Calculated properties

crystal  space group  system  method  remark  ionization potential (IP) [eV]
(11-20) ScAlSb2 surface  R3m  film thickness 4.5 Å  HSE06  doubtful: the cells may differ in a second way, such as a distortion that only some of them made, so their differences needn't come from the stated change  5.31
BP  P6_3/mmc  2D sheet, 1 monolayer  HSE06  -  5.43
2H-WSSe  P6_3mc  2D sheet, 1 monolayer  rev-vdW-DF2  doubtful  5.17
MoSSe  -  2D sheet  SCAN  -  5.82